First-principles data

formula  symmetry  system  method  remark  result
Ti2Ni2Cu2InAl  P-4m2  -  rVV10  -  density of states within about 0.2 eV of the Fermi energy 0.553 states/eV per atom
Mg2In2BrCl5  I4/mmm  -  GGA-PBEsol  -  direction-averaged optical dielectric constant 4.295; n_∞ (orientational average) 2.072; refractive index difference n_e − n_o -0.045
Cu2Sb-type MnAlGe  -  +2% uniaxial strain along [001], other dimensions held  PBEsol+DMFT  -  largest long-lived d-shell local moment in the paramagnetic state 2.255 μ_B; maximum short-time (τ = 0) d-shell moment 2.778 μ_B
YAgSSe  P21  -  r²SCAN+D3(BJ)-ATM  -  computed E_g^dir 1.416 eV
Mg2Cd2HgTe5  Imm2  +1.6% biaxial strain in the (100) plane, other dimensions held  r²SCAN  -  min. optical phonon freq. at Γ (imag. as negative) 24.23 cm⁻¹; direction-averaged optical dielectric constant 7.022; n_∞ (orientational average) 2.650
SnGeSe2  Cm  -  GGA-PBEsol  -  avg. NN distance at the Se site (6 neighbors) 2.884 Å
Rh3CuAl4  P4/mmm  -  SevenNet-0 (machine-learned potential)  -  single-crystal elastic constant C44 44.81 GPa; ν_VRH 0.406; speed of sound (longitudinal, polycrystalline) 5.354 km/s; transverse wave speed c_T in a polycrystalline solid 2.126 km/s; Debye temperature Θ_D from the average sound velocity 301.4 K
Cs2Rb3AgO2Te  Pmm2  -  r²SCAN+D4  -  static dielectric constant κ 8
Ag2CdSiSTe3  Cm  -  PBEsol+U  -  computed E_g^dir 0.385 eV
B4N2PAs  P3m1  -  HISS  -  volume 9 Å³/atom
Pb2MgSnTe4  R-3m  -  HSE06  -  computed E_gap 0.7 eV
Fe2CuAl3  P4/mmm  +1.5% uniaxial strain along [110]  r²SCAN  doubtful: the cells may be in different spin or electronic states, so their differences needn't come from the stated change; without LO-TO splitting  top zone-centre optical mode 369 cm⁻¹